{"compound": "gas-phase abstraction Ru(C6H6)(chd) + OH → Ru(cyclo[CH2CHCHCHCHCH])(C6H6) + H2O", "system": "chd: 1,3-cyclohexadiene", "method": "ωB97X-D3(BJ)", "Δ_rS(298 K, 1 bar) [J/(mol K)]": 11.7, "zero-point energy correction to the reaction enthalpy [kJ/mol]": -2.8}
{"compound": "gas-phase silylation Ir(acac)(cod) + SiH4 → Ir(SiH3)(cod) + Hacac", "system": "Hacac: acetylacetone (enol), acac: acetylacetonate, cod: 1,5-cyclooctadiene", "method": "ωB97X-D3(BJ)", "Δ_rS(298 K, 1 bar) [J/(mol K)]": 66.0, "zero-point energy correction to the reaction enthalpy [kJ/mol]": 4.6}
{"compound": "metathesis reaction TaF5 + AlH(CH3)2 → TaHF4 + Al(CH3)2F in the gas phase", "method": "ωB97X-D3(BJ)", "Δ_rS(298 K, 1 bar) [J/(mol K)]": 13.4, "zero-point energy correction to the reaction enthalpy [kJ/mol]": 4.1}
{"compound": "the gas-phase oxidative addition Ru(tmm)(CO)2 + CH3OH → RuH(CH3O)(tmm)(CO)2", "system": "tmm: trimethylenemethane", "method": "ωB97X-D3(BJ)", "remark": "a species has a lower, rearranged form", "Δ_rS(298 K, 1 bar) [J/(mol K)]": -173.0, "zero-point energy correction to the reaction enthalpy [kJ/mol]": -3.1}
{"compound": "metathesis reaction MoF5 + Al(CH3)2Cl → MoClF4 + Al(CH3)2F in the gas phase", "method": "ωB97X-D3(BJ)", "Δ_rS(298 K, 1 bar) [J/(mol K)]": -4.3, "zero-point energy correction to the reaction enthalpy [kJ/mol]": 1.0}
{"compound": "the gas-phase protolysis MoCl5 + HCOOH → Mo(HCOO)Cl4 + HCl", "method": "ωB97X-D3(BJ) (ωB97X-V for some structures)", "Δ_rS(298 K, 1 bar) [J/(mol K)]": -29.0, "zero-point energy correction to the reaction enthalpy [kJ/mol]": -10.4}
{"compound": "the gas-phase abstraction Ru(EtCp)2 + CH3 → Ru(cyclo[C(CHCH3)CHCHCHCH])(EtCp) + CH4", "method": "ωB97X-D3(BJ)", "Δ_rS(298 K, 1 bar) [J/(mol K)]": 9.4, "zero-point energy correction to the reaction enthalpy [kJ/mol]": 1.5}
{"compound": "gas-phase protolysis Si(CH3)3(N(CH3)2) + HCOOH → Si(CH3)2(N(CH3)2)(OCHO) + CH4", "method": "ωB97X-D3(BJ)", "Δ_rS(298 K, 1 bar) [J/(mol K)]": -30.0, "zero-point energy correction to the reaction enthalpy [kJ/mol]": -1.4}
{"compound": "gas-phase oxidative addition IrCp + Si2H6 → Ir(SiH3)2Cp", "method": "ωB97X-D3(BJ)", "Δ_rS(298 K, 1 bar) [J/(mol K)]": -181.7, "zero-point energy correction to the reaction enthalpy [kJ/mol]": 9.6}
{"compound": "gas-phase reaction Ru(chd)(CO)2 + B(OH)(OSiH3)2 → RuH(OB(OSiH3)2)(chd)(CO)2", "system": "second reactant: a molecular model of boron's hydroxyl; surface modeled: silica; chd: 1,3-cyclohexadiene", "method": "ωB97X-D3(BJ)", "remark": "a species has a lower, rearranged form; the path may end in a higher isomer of the product", "Δ_rS(298 K, 1 bar) [J/(mol K)]": -203.1, "zero-point energy correction to the reaction enthalpy [kJ/mol]": -2.1}
{"compound": "silylation channel of the gas-phase BBr3 + Si2H6 reaction leading to BBr2SiH3 + SiH3Br", "method": "ωB97X-D3(BJ)", "Δ_rS(298 K, 1 bar) [J/(mol K)]": 30.5, "zero-point energy correction to the reaction enthalpy [kJ/mol]": 2.3}
{"compound": "addition reaction CrO2Cl2 + HCl → CrO(OH)Cl3 in the gas phase", "method": "ωB97X-D3(BJ)", "Δ_rS(298 K, 1 bar) [J/(mol K)]": -133.5, "zero-point energy correction to the reaction enthalpy [kJ/mol]": 12.7}
{"compound": "the gas-phase ligand exchange AlF3 + BCl3 → AlClF2 + BCl2F", "method": "ωB97X-D3(BJ)", "Δ_rS(298 K, 1 bar) [J/(mol K)]": 19.1, "zero-point energy correction to the reaction enthalpy [kJ/mol]": 1.5}
{"compound": "gas-phase reaction Ru(C2H5)Cp(CO)2 + Si(NH2)4 → Ru(NH2)Cp(CO)2 + Si(NH2)3(CH2CH3)", "system": "second reactant: a molecular model of an amino group; surface modeled: silicon nitride", "method": "ωB97X-D3(BJ)", "Δ_rS(298 K, 1 bar) [J/(mol K)]": 40.2, "zero-point energy correction to the reaction enthalpy [kJ/mol]": -4.2}
{"compound": "gas-phase oxidative addition of SiH4 to Rh(acac)(CO) to give RhH(SiH3)(acac)(CO)", "system": "acac: acetylacetonate", "method": "ωB97X-D3(BJ)", "remark": "the bond is only partly broken in the product", "Δ_rS(298 K, 1 bar) [J/(mol K)]": -141.5, "zero-point energy correction to the reaction enthalpy [kJ/mol]": 8.6}
{"compound": "gas-phase reaction Hf(MeCp)2(CH3)2 + B(OH)(OSiH3)2 → Hf(OB(OSiH3)2)(MeCp)(CH3)2 + MeCpH", "system": "second reactant: a molecular model of boron's hydroxyl; surface modeled: silica; MeCpH: 1-methylcyclopentadiene", "method": "ωB97X-D3(BJ)", "Δ_rS(298 K, 1 bar) [J/(mol K)]": 21.8, "zero-point energy correction to the reaction enthalpy [kJ/mol]": -9.8}